At the RPBE//PBE0-D3(BJ) level, the gas-phase reaction Zn(C2H5)(dmap) → Zn(dmap) + C2H5 (dmap: 1-dimethylamino-2-propoxide) (remark: not checked against measurements) shows an enthalpy of reaction at 298 K of 241.4 kJ/mol.
According to optB88-vdW//PBE0-D3(BJ), the gas-phase reaction CH3C(O)CHCO → OCCHCO + CH3 (remark: not checked against measurements) has an enthalpy of reaction at 298 K of 324.2 kJ/mol.
At the CCSD(T)//PBE0-D3(BJ) level, the gas-phase reaction AlMe2(NEt2) → AlMe2(NHEt) + C2H4 (remark: not checked against measurements) shows an enthalpy of reaction at 298 K of 68.0 kJ/mol.
At the r2SCAN-D4//PBE0-D3(BJ) level, the gas-phase reaction SiF2I2 → SiF2 + I2 (remark: not checked against measurements) shows an enthalpy of reaction at 298 K of 300.2 kJ/mol.